formula; symmetry; system; functional; remark; result
gallium monoarsenide; F-43m, No. 216; Se_As at the (111) intrinsic stacking fault, charge +1, relative to its site in the bulk on the polar fault's lower-energy side; HSE06 on r2SCAN geometries (VASP); "not checked against measurements; uncertain by about 0.005 eV from the potential step across the fault"; "site energy (0.4 Å from the fault's middle towards the anion face, in hexagonal stacking) -0.021 eV; site energy (2.9 Å from the fault's middle towards the cation face, in hexagonal stacking) -0.017 eV"
gas-phase reaction Al(CH3CH(CH2)CH3)2(CH2CHCH2) → AlH(CH3CH(CH2)CH3)(CH2CHCH2) + CH3C(CH2)CH3; -; -; CCSD(T)//PBE0-D3(BJ); "the same calculation in ωB97M-V missed its lab check on main-group barriers; a bond opens before this saddle, over an unknown barrier"; activation enthalpy at 298 K (one step) 111.2 kJ/mol
reaction Ta(CH3)3Cl2(g) + 3/2 Si2H6(g) → TaSi2(s) + SiCl2(g) + 3 H2(g) + 3 CH4(g); -; -; rev-vdW-DF2; this method missed its lab check, putting depositions too far uphill; "electronic reaction energy -3.04 eV; reaction free energy with each gas at 1 bar (200 °C) -5.18 eV; reaction free energy with each gas at 1 bar (300 °C) -5.63 eV; reaction free energy with each gas at 1 bar (400 °C) -6.07 eV"
amorphous Si3N4 surface with 4.3 NH2 nm⁻² and 4.3 NH nm⁻²; -; "reaction RuO4 → RuO4* (in which the surface's Si-N bond parts) at a full inhibitor layer of methanesulfonic acid (bound by MeSO3H + NH2* → CH3SO3* + NH3; 3.4 per nm²), less one molecule per cell,, 1.16 nm² cell"; HSE06-D3(BJ)//r2SCAN+rVV10; "not checked against measurements; a structure isn't fully relaxed; from a constrained structure, not a true saddle; its edge-sharing tetrahedra may be unusually reactive; one patch of a glass that a learned potential made; the slab has a lower form"; "transition-state energy (relative to the separated reactants) 2.82 eV; activation barrier (from the adsorbed state) 3.48 eV; shift of the transition-state energy by the inhibitor (inhibited less uninhibited surface, each at its best site) 2.26 eV"
Si(OH)F2-OSi(OH)3 cluster model of SiO2 at the second transition state of Si–O cleavage by HF(aq) with H3O⁺(aq); -; "3 further explicit waters, etchant at 1 mol/L, its parts already together, associative path; at this point: H transfer"; ωB97M-V/SMD//B3LYP-D4; -; "Si-O Wiberg bond order (bond to the leaving group) 0.40; intrinsic atomic orbital charge on the central Si 2.03 e; intrinsic atomic orbital charge on the leaving O -0.91 e"
amorphous-phase In2O3; -; "In atom (bonded to 5 O; 2.54 Å from the defect) at an O vacancy (charge +2; the missing O was bonded to 3 In; nearest metals In at 2.1 Å, In at 2.5 Å, In at 3.3 Å, In at 3.4 Å and In at 3.5 Å)"; DFT (r2SCAN); "such values missed their lab check, which had only other elements; a learned potential made the glass; includes a lasting rearrangement of the glass"; "quadrupole coupling C_Q of ¹¹⁵In 353 MHz; field-gradient asymmetry η 0.56"
amorphous 4:2:3 indium-gallium-zinc oxide; -; "O atom (neighbours Ga at 1.87 Å (which has 3 O), Zn at 1.97 Å (4 O), Zn at 2.01 Å (4 O), In at 2.44 Å (6 O); 2.86 Å from the defect) at an O vacancy (charge +1; the missing O was bonded to 1 In, 1 Ga and 1 Zn; nearest metals Ga at 1.7 Å, In at 2.3 Å, Zn at 2.4 Å, In at 2.9 Å and Zn at 3.2 Å)"; LAK on r2SCAN geometries; "a learned potential made the glass; it may ionize in a larger cell; this form is never the stable one in HSE06"; "net s spin on the atom (in its PAW sphere) 0.005 electrons; net p spin on the atom (in its PAW sphere) 0.053 electrons"
gaseous AlC5ClH12O, the monomer of Al2(OtBu)2(Me)2Cl2; -; from the crystal with space group P21/c, 2 formula units per primitive cell, hypothetical packing copied from the Ga analogue; rev-vdW-DF2; -; dipole moment 1.27 D
alpha-quartz SiO2; P3221; C on Si's site next to Zr on Si's site, charge 0; DFT (r2SCAN); such values missed their lab check; "initial-state O 1s binding-energy shift from the perfect crystal (one atom 3.2 Å from the defect's centre) -0.31 eV; initial-state Si 2p binding-energy shift from the perfect crystal (one atom 3.2 Å from the defect's centre) 0.24 eV; initial-state Si 2p binding-energy shift from the perfect crystal (one atom 3.5 Å from the defect's centre) 0.23 eV; initial-state Si 2p binding-energy shift from the perfect crystal (one atom 3.8 Å from the defect's centre, the lower in value of 2 sorts there) -0.22 eV; initial-state Si 2p binding-energy shift from the perfect crystal (one atom 3.8 Å from the defect's centre, the higher in value of 2 sorts there) 0.12 eV; initial-state O 1s binding-energy shift from the perfect crystal (one atom 4.1 Å from the defect's centre) 0.12 eV"
reaction Si2H6* → 2 SiH3* on Si-terminated C49-TiSi2(021) (axes a < c < b); -; -; r2SCAN+rVV10//rev-vdW-DF2; not checked against measurements; reaction energy (each species adsorbed separately) -1.87 eV
iodine transfer from adsorbed SiClI to the Si-terminated TiSi(210) surface (b < c < a setting) to form adsorbed SiCl; -; -; r2SCAN+rVV10//rev-vdW-DF2; not checked against measurements; reaction energy (each species adsorbed separately) 0.12 eV
ZrO2 (polar orthorhombic, Pca2_1) co-doped with Y on 12.5% and Ti on 6.25% of cation sites, with charge-compensating vacancies on 3.12% of the O sublattice; -; stress-free, one quasi-random Zr26Y4Ti2O62 cell, single domain, axis 1 the long one and 3 along the polarization as counted from fluorite; DFT (LDA); "not checked against measurements; the polar phase is strongly distorted"; "piezoelectric constant e33 -0.53 C/m²; piezoelectric constant e31 0.18 C/m²; piezoelectric constant e32 -0.47 C/m²; piezoelectric constant e15 0.13 C/m²; piezoelectric constant e24 0.90 C/m²"
one tungsten atom on an unsupported 1H-WS2 monolayer with a pair of sulfur vacancies stacked directly above one another in the two faces; -; -; r2SCAN+rVV10; not checked against measurements; barrier to pass through the sheet from where it lands 3.18 eV
SiH3OH adsorbed on W(110); -; -; RPBE//rev-vdW-DF2; "the same calculation in rev-vdW-DF2 missed its lab check on binding energies; some starts fell apart, so it may be short-lived"; "harmonic free energy of adsorption at 10 Pa (200 °C) -0.94 eV; harmonic free energy of adsorption at 10 Pa (300 °C) -0.68 eV; harmonic free energy of adsorption at 10 Pa (400 °C) -0.41 eV"
gaseous V(NMe2)3; -; name: tris(dimethylamido)vanadium; r2SCAN-D4//ωB97X-D3(BJ); the singlet is spin-contaminated, so the true gap is probably about twice this; electronic energy of the singlet relative to the triplet 0.43 eV
gas-phase ion-pair production with cation rearrangement (e⁻ + Al(CF3)3 → Al(CF3)2⁺ + CF3⁻ + e⁻); -; -; r2SCAN-D4//ωB97X-D3(BJ); not checked against measurements; thermochemical threshold energy at 0 K 6.65 eV